hexagonal Co [P6$_{3}$/mmc], cleavage along a (0001) plane doped with Cd at Co sites, 4.78 Cd atoms/nm² (1 per 4 primitive surface cells), charge-neutral supercell, cleaved between atomic layers 1.98 Å apart / r²SCAN on rescaled PBEsol geometries (remark: the same calculation in PBEsol missed its lab check) / change in the relaxed work of separation per Cd atom (its segregation energy from the crystal to the new surface, negative if it embrittles): -2.11 eV / relative change in the relaxed work of separation (from the pure crystal's): -36.5 %